Calculated properties

1. InMo3 in Fm-3m: DFT-PBE (remark: doubtful: the cell and its end members may not have kept one structure) ΔE_mix vs. Im-3m Mo and Im-3m In 388.2 meV/atom
2. InMo in Pm-3m: WC (remark: doubtful: it includes the strain energy of another functional's geometry) ΔE_mix vs. Im-3m Mo and Im-3m In 547.2 meV/atom